The band of the B-O stretch of O bonded to B and Hf (mixed with the B-O stretch of O bonded to B and Si; one mode per cell) at the reacting site after the step B-O-H* + Hf(NMe2)4 → B-O-Hf(NMe2)3* + HNMe2 (earlier: BCl3 binds at O-H and loses Cl as HCl, then H2O replaces the grafted group's Cl with OH, releasing HCl (twice)) on α-cristobalite SiO2(101) with 4.9 single silanols per nm² (1.6 nm² cell) was studied in r²SCAN+rVV10 (remark: the product may have lower forms), where its mean length of the bonds involved in the stretch equals 1.348 Å, its Cartesian force constant of the bonded pair projected onto the bond axis equals 28.7 eV/Å² and its weight of the assigned motion in the band equals 50 %.